Computed values

formula  case  functional  remark  fraction of the surface covered by the molecules' van der Waals spheres  diameter of the widest opening [Å]  mean height of the molecules' top atoms above the surface [Å]
bare W(110)  inhibitor layer of (dimethylamino)dimethyl(3,3,3-trifluoropropyl)silane (bound by SiMe2(C2H4CF3)(NMe2) → SiC6H13NF3* + CH3*), 1.48 nm² cell, 0.7 molecules per nm²  r2SCAN+rVV10  this form may be reached only by further steps  0.46  6.1  5.0